First-principles data

crystal	symmetry	case	theory	calculated smallest direct gap [eV]
Cd2Sn3O8	C2/m	at 3 GPa	r²SCAN0	4.320